PBE run on orthorhombic scandium tantalate (ScTaO4) in Cmmm, #65, (100) slab, 6.7 Å thick film finished: CBM depth below vacuum = 5.59 eV
r²SCAN run on orthorhombic Na12Au2CuAgO8 in Amm2, #38 finished: electron effective mass = 1.27 mₑ